Simulation summary

amorphous InGaZnO4, O atom (of a hydroxyl; neighbours Ga at 1.87 Å (which has 4 O), In at 2.21 Å (6 O); H at 0.991 Å; 0.99 Å from the defect) at interstitial H (charge +1; as a hydroxyl; nearest metals Ga at 2.4 Å, Ga at 2.5 Å, In at 2.5 Å, In at 2.6 Å and Zn at 3.3 Å), 1 eV broadening, energy scale calibrated to ZnO's measured peak by r2SCAN with a full core hole (remark: such values missed their lab check; a learned potential made the glass) => photon energy at which the O K-edge absorption cross section first reaches 0.25 Mb 533.56 eV, spectral centroid E_c of the oxygen K-edge absorption in the range 528 to 548 eV 539.50 eV, location of the 1st of 2 maxima in the O K-edge absorption cross-section 536.6 eV, absorption peak position E_peak at the O K edge (peak 2 of 2) 539.1 eV